{"compound": "Sb₄SiTe₇", "space_group": "P3̄m1", "system": "electron carriers", "method": "r²SCAN+SOC", "remark": "The undoped crystal's own electrons and holes change the coefficient by 10 μV/K or more up to 10¹⁹ per cm³ at 300 K, up to 10¹⁹ at 600 K and up to 10²⁰ at 900 K, and the second set's often at heavier doping and lower temperature too. Those values, of which some even have their sign reversed, hang on the gap, and on giving electrons and holes the same relaxation time. r2SCAN usually makes a gap too narrow. HSE06 gives these bands a gap of 0.08 eV", "Seebeck coefficient α for a doping density of 1e+18/cm³ at 300 K [μV/K]": -22, "Seebeck coefficient α for a doping density of 1e+21/cm³ at 300 K [μV/K]": -43}
{"compound": "Ca₂(C₂O₄)Cl₂·2H₂O", "space_group": "C2/m", "system": "holes", "method": "HSE06+SOC", "Seebeck coefficient α for a doping density of 1e+18/cm³ at 300 K [μV/K]": 759, "Seebeck coefficient α for a doping density of 1e+19/cm³ at 300 K [μV/K]": 561, "Seebeck coefficient α for a doping density of 1e+20/cm³ at 300 K [μV/K]": 363, "Seebeck coefficient α for a doping density of 1e+21/cm³ at 300 K [μV/K]": 170}
{"compound": "In₄Sb₂S₉", "space_group": "P3̄c1", "system": "electron carriers", "method": "HSE06+SOC", "Seebeck coefficient α for a doping density of 1e+18/cm³ at 300 K [μV/K]": -543, "Seebeck coefficient α for a doping density of 1e+19/cm³ at 300 K [μV/K]": -355, "Seebeck coefficient α for a doping density of 1e+20/cm³ at 300 K [μV/K]": -193, "Seebeck coefficient α for a doping density of 1e+21/cm³ at 300 K [μV/K]": -52}
{"compound": "C₃H₁₁AlOSi", "space_group": "C2/c", "system": "holes", "method": "r²SCAN+SOC", "remark": "The holes are so heavy that they may hop rather than move in bands, which the calculation assumes", "Seebeck coefficient α for a doping density of 1e+21/cm³ at 300 K [μV/K]": 134}